Computed values

Calculations on Na2Nb6C3O6 in P63/mcm with r2SCAN meta-GGA yield a magnetic moment of 0.0 μB per atom.

With r2SCAN meta-GGA, we obtain for a LuFeB2(201) slab in Pnma a surface energy of 2.3 J/m².

Calculations on scandium tantalate (ScTaO4) in P-421m with HSE06 hybrid DFT yield a theoretical band gap of 4.8 eV.

With r²SCAN+U, we obtain for Bi2NiO4 in P4/ncc a density of 8.78 g/cm³ and an energy above competing phases of 72 meV/atom.

With DFT (PBEsol), we obtain for NaScZr2N4 in R-3m a density of 5.16 g/cm³ and an energy above competing phases of 1 meV/atom.

With r2SCAN meta-GGA, we obtain for Cs2NiO4 in Pnma a magnetic moment of 0.0 μB per atom.

With r2SCAN meta-GGA, we obtain for a CoTe3(001) slab in Pnnm (slab: large) an adsorption energy of COOH by r2SCAN of -0.57 eV, an adsorption energy of HCOO by r2SCAN of -0.80 eV and an adsorption energy of COOH less that of HCOO by r2SCAN of 0.23 eV.

With r2SCAN meta-GGA, we obtain for Ba3Ir2O9 in R-3m a formation energy of -1.9 eV per atom.

Calculations on Na2Ti6C3O6 in C2/m with r2SCAN meta-GGA yield a formation energy of -2.2 eV per atom.

Calculations on Mg3MoN4 in Pmn21 with r²SCANh yield a theoretical band gap of 4.2 eV.

Calculations on Li2PbHgTe4 in I-42m with r²SCANh yield a magnetic moment of 0.0 μB per atom.

Calculations on Cd2TaF6 in P-1 with HSE06 hybrid DFT yield a theoretical band gap of 0.6 eV.